Computed values

[PBE] TaWCo6 [P4/mmm]: lattice constant a = 3.613 Å, c-axis length = 7.227 Å, density ρ = 12.64 g/cc, ⟨d_NN⟩ = 2.532 Å, smallest first-neighbour distance of tantalum = 2.555 Å, maximum first-shell bond length around tantalum = 2.586 Å
[PBE+U] Zn3Fe4O6F6 [I-42m, no. 121]: lattice constant a = 8.200 Å, c-axis length = 8.232 Å